Computed values

Calculations on MgPd<sub>2</sub>Cu<sub>2</sub> [C2/m] with DFT (r2SCAN) yield an elastic constant C<sub>46</sub> of -0.2 GPa.
Calculations on C12H17NO3S [P-1] with r²SCAN+rVV10 yield an elastic constant C<sub>44</sub> of 7.4 GPa, an elastic constant C<sub>55</sub> of 7.0 GPa, an elastic constant C<sub>66</sub> of 5.1 GPa, an elastic constant C<sub>14</sub> of 0.5 GPa, an elastic constant C<sub>15</sub> of 3.5 GPa and an elastic constant C<sub>16</sub> of 1.5 GPa.
With r²SCAN+rVV10, we obtain for C<sub>10</sub>H<sub>10</sub>F<sub>4</sub>N<sub>3</sub>NbO [Cc] an elastic constant C<sub>11</sub> of 37.7 GPa, an elastic constant C<sub>12</sub> of 13.7 GPa, an elastic constant C<sub>13</sub> of 15.5 GPa, an elastic constant C<sub>22</sub> of 55.3 GPa, an elastic constant C<sub>23</sub> of 14.2 GPa and an elastic constant C<sub>33</sub> of 21.0 GPa.
With DFT (r2SCAN), we obtain for HfTi<sub>6</sub>Sn<sub>4</sub> [R-3m] an elastic constant C<sub>11</sub> of 182 GPa, an elastic constant C<sub>12</sub> of 64.9 GPa, an elastic constant C<sub>13</sub> of 64.0 GPa, an elastic constant C<sub>33</sub> of 250 GPa, an elastic constant C<sub>44</sub> of 32.5 GPa and an elastic constant C<sub>14</sub> of -20.3 GPa.
With DFT (r2SCAN), we obtain for Ca<sub>3</sub>MgGa<sub>3</sub> [Cmcm] an elastic constant C<sub>44</sub> of 22.9 GPa, an elastic constant C<sub>55</sub> of 35.6 GPa and an elastic constant C<sub>66</sub> of 30.0 GPa.
With DFT (r2SCAN), we obtain for Hf<sub>3</sub>Pd<sub>2</sub>In<sub>3</sub> [P-62m] an elastic constant C<sub>11</sub> of 189 GPa, an elastic constant C<sub>12</sub> of 97.0 GPa, an elastic constant C<sub>13</sub> of 104 GPa, an elastic constant C<sub>33</sub> of 148 GPa and an elastic constant C<sub>44</sub> of 73.7 GPa.
With r²SCAN+U, we obtain for α-MnB<sub>2</sub>O<sub>4</sub> an elastic constant C<sub>46</sub> of 8.7 GPa.
Calculations on Y<sub>3</sub>CuTe<sub>2</sub> [C2/m] with r²SCAN+rVV10 yield an elastic constant C<sub>46</sub> of 18.1 GPa.
With r²SCAN+U, we obtain for GaVO<sub>3</sub> [P2<sub>1</sub>/m] an elastic constant C<sub>46</sub> of 22.8 GPa.
With DFT (r2SCAN), we obtain for CaYIr2Ge4 [Immm] an elastic constant C<sub>44</sub> of 59.6 GPa, an elastic constant C<sub>55</sub> of 30.9 GPa and an elastic constant C<sub>66</sub> of 53.7 GPa.
Calculations on barium hexafluoroiridate(IV) [R-3] with DFT (r2SCAN) yield an elastic constant C<sub>15</sub> of -1.0 GPa.
With DFT (r2SCAN), we obtain for MgIn<sub>3</sub> [I4/mmm] an elastic constant C<sub>11</sub> of 57.7 GPa, an elastic constant C<sub>12</sub> of 37.7 GPa, an elastic constant C<sub>13</sub> of 37.3 GPa, an elastic constant C<sub>33</sub> of 61.1 GPa, an elastic constant C<sub>44</sub> of 9.0 GPa and an elastic constant C<sub>66</sub> of 12.1 GPa.